Simulation summary

r2SCAN predicts that KFeSeS in C2/m has a density of 3.16 g/cm³, an energy above competing phases of 11 meV/atom and a cohesive energy of 3.72 eV/atom.
r2SCAN+rVV10 predicts that Bi3PtNi2Sc3 in I-4m2 has a density of 9.58 g/cm³, an energy above competing phases of 12 meV/atom and a cohesive energy of 4.84 eV/atom.
r2SCAN predicts that Al2BeTh2Ge in Imm2 has a density of 7.72 g/cm³, an energy above competing phases of 40 meV/atom, a cohesive energy of 5.02 eV/atom and a states at Fermi level of 0.18 per eV per atom.
r2SCAN predicts that BeC7N2 in I-4m2 has a density of 3.45 g/cm³ and a cohesive energy of 6.72 eV/atom.
r2SCAN gives Hf2BaGeS6 in Pmc2_1 a density of 5.19 g/cm³, an energy above competing phases of 39 meV/atom and a cohesive energy of 5.28 eV/atom.
r2SCAN+rVV10 gives BaLiI3 in Cmcm a density of 4.86 g/cm³, an energy above competing phases of 0 meV/atom and a cohesive energy of 3.45 eV/atom.
r2SCAN predicts that clinopyroxene ZnCaGe2O6 in C2/c has a density of 4.82 g/cm³ and a cohesive energy of 4.99 eV/atom.
Experimentally, Sr(N3)2 (Fddd) has a density of 2.73 g/cm³. r2SCAN predicts that Sr(N3)2 in Fddd has a density of 2.73 g/cm³, an energy above competing phases of 44 meV/atom and a cohesive energy of 4.59 eV/atom.